Computed values

- corundum-type gallia, Co dopant on a Ga site (Co_Ga): r2SCAN distance from the Co atom to its nearest neighbour, O (charge +2) 1.82 Å, displacement of the Co atom from the lattice site (charge +2) 0.14 Å, distance from the Co atom to its nearest neighbour, O (charge +1) 1.87 Å, displacement of the Co atom from the lattice site (charge +1) 0.16 Å, distance from the Co atom to its nearest neighbour, O (charge 0) 1.94 Å, displacement of the Co atom from the lattice site (charge 0) 0.14 Å
- B-Nb2O5 (C2/c), interstitial Co: DD-RSH-CAM distance from the Co atom to its nearest neighbour, O (charge +7) 1.92 Å, distance from the Co atom to its nearest neighbour, O (charge +3) 1.88 Å, distance from the Co atom to its nearest neighbour, O (charge +2) 1.98 Å, distance from the Co atom to its nearest neighbour, O (charge +1) 1.97 Å